First-principles data

According to HSE06@PBE, a neutral Al_Ga center (next to 4 As) in AlAs4Ga5P2 in R3 (24-atom simulation cell) has a calculated largest gap near E_F of 1.673 eV and a calculated occupied-unoccupied gap of 1.673 eV.
According to B3LYP, a neutral V_Sn center in S8Sn3Ti in R-3m (24-atom simulation cell) has a calculated largest gap near E_F of 2.048 eV and a calculated occupied-unoccupied gap of 2.048 eV.